{"compound": "gallium mononitride", "system": "Vac_N–S_N complex, charge +1, C1 symmetry, local vibrational mode: the 2nd highest of 3, in a phonon gap", "method": "PBEsol at r²SCAN's lattice", "remark": "its lab check passed, but had no case like this", "harmonic wavenumber [cm-1]": 375}
{"compound": "β-Si3N4(0001) (OH: 6.0 nm⁻², NH: 6.0 nm⁻²)", "system": "band of the O-H stretch of hydrogen-bonded OH bonded to Si (3 modes per cell) at the reacting site before the step O-H* + HfCl4 → O-HfCl3* + HCl, 1.5 nm² cell", "method": "HSE06-D3(BJ)", "remark": "such values missed their lab check in r2SCAN+rVV10", "harmonic wavenumber (intensity-weighted mean) [cm-1]": 3671}
{"compound": "germanium", "system": "O_i–P_Ge complex, at the measured lattice, charge +1, Cs symmetry, local vibrational mode: the 2nd highest of 4", "method": "DFT-PBEsol", "harmonic wavenumber (64-site cell, one k-point) [cm-1]": 428}
{"compound": "aluminium arsenide", "system": "H_i–Vac_As complex, charge 0, C2v symmetry, local vibrational mode: the 5th highest of 7, mostly of atoms other than the defect's H, in a phonon gap", "method": "DFT (r2SCAN)", "remark": "its lab check passed, but had no case like this; the cell may be too small; may depend on the cell's size and k-points", "harmonic wavenumber [cm-1]": 290}
{"compound": "clean (-111) surface of HfO2 in the monoclinic phase", "system": "band of the symmetric Mo-F stretch of F bonded to Mo (one mode per cell) at the reacting site after the step MoF6 → MoF5* + F*, 1.3 nm² cell", "method": "DFT-PBEsol", "remark": "such values missed their lab check in r2SCAN+rVV10; other bonds also changed, which the equation doesn't show; the product may have lower forms", "harmonic wavenumber [cm-1]": 691}
{"compound": "α-cristobalite SiO2(101) surface with 4.9 single silanol groups per nm²", "system": "band of the antisymmetric C-H stretch of CH2 bonded to two C (one mode per cell) at the reacting site before the step O-Ru(EtCp)* + N2H4 → O-Ru(NHNH2)* + EtCpH (earlier: Ru(EtCp)(dmpd) binds at O-H and loses dmpd as Hdmpd; dmpd = 2,4-dimethylpentadienyl), 1.6 nm² cell", "method": "DFT-PBEsol", "remark": "such values missed their lab check in r2SCAN+rVV10; another conformer than in r2SCAN+rVV10", "harmonic wavenumber [cm-1]": 2963}
{"compound": "wurtzite AlN", "space_group": "P63mc", "system": "Ca on Al's site next to interstitial H, charge +1, C1 symmetry, local vibrational mode: the highest of 3, mainly a stretch of N-H", "method": "HSE06 at r²SCAN's lattice", "harmonic wavenumber [cm-1]": 3374}
{"compound": "zinc-blende ZnS(110), with one H2S for each top Zn, a third of them split into SH and H", "system": "gain peak (mostly the antisymmetric deformation of CH3 bonded to Si; the higher in wavenumber of 2 such) in the infrared difference spectrum (after less before, reacting groups only, field normal to the surface, 20 cm-1 line width) of the step S-H* + SiMe3(NMe2) → S-SiMe3* + HNMe2, 1.2 nm² cell", "method": "r²SCAN+rVV10", "remark": "the product may have lower forms", "harmonic wavenumber [cm-1]": 1449}